Simulation summary

LDA predicts that a (001)-oriented Rh4Ru surface (No. 87) (5.7 Å film) has a density of states within about 0.2 eV of the Fermi level of 1.481 states/eV per atom. DD-PBE0 gives a neutral Cd interstitial in CdSn2S3 (Imm2) (30-atom cell) a computed widest gap near the Fermi level of 0.627 eV and a computed gap between filled and empty levels of 0.627 eV. N12 predicts that Al4Mo (No. 8) has a density of states within about 0.4 eV of the Fermi level of 0.364 states/eV per atom. TASK gives a (11-20)-oriented Br2Sr2Te surface (No. 164) (7.1 Å film) a computed smallest direct gap of 4.104 eV. r2SCAN gives the Na_{Ca} defect (site 2 of 3) in AuCa5Si2 (No. 69) (1 in 20) a lattice constant a of 10.79 Å, a lattice constant b of 10.77 Å, a lattice constant c of 14.96 Å, a mean distance from the doped site to its 5 nearest neighbours of 3.234 Å and a change in volume per atom of -0.287 %. r2SCAN gives a neutral O vacancy (site 1 of 2) in K2AuAgO4 (Amm2) (32-atom cell, from the pure elements) a formation energy of 1.8 eV. HSE06 predicts that the (111) surface of Y2FeGa6 (Fm-3m) (19.8 Å film) has a magnetic moment of 0.3 μB/atom. r2SCAN predicts that BaGa2Ni (No. 11) (remark: doubtful: the k-mesh, or the interpolation on it, may be too coarse) has a lattice constant a of 4.087 Å. HSE06+D3(BJ) predicts that S6Se2Sn3Zr (No. 156) has a computed widest gap near the Fermi level of 1.103 eV and a computed gap between filled and empty levels of 1.103 eV. HSE06 gives a (110)-oriented MgO3V surface (No. 63) (9.3 Å film) a largest spin moment on one atom of 0.782 μB. HLE16 predicts that the Vac_{Bi}^{0} defect (site 3 of 3) in Bi3SbSc2Te9 (No. 1) (30-atom cell) (remark: doubtful: the moment doesn't fit the electron count, so bands are partly filled on this k-mesh) has a net spin moment of the cell of 1.398 μB and a largest spin moment on one atom of 0.325 μB. OFR2 predicts that Ge2Ru2Yb (No. 139) has a density of states within about 0.4 eV of the Fermi level of 0.507 states/eV per atom.